Calculated properties

| Crystal | Symmetry | Theory | Swelling on filling with H [%] | Mean binding energy of H in the voids [eV] | H atoms taken up per formula unit | Energy above rivals once filled with H [meV per atom] | Volume that each H atom adds [Å³] |
|---|---|---|---|---|---|---|---|
| Sr-Au-Ga compound Sr2Au6Ga3 | #167 | DFT (r2SCAN) | 5.0 | -0.34 | 3 | 73 | 3.83 |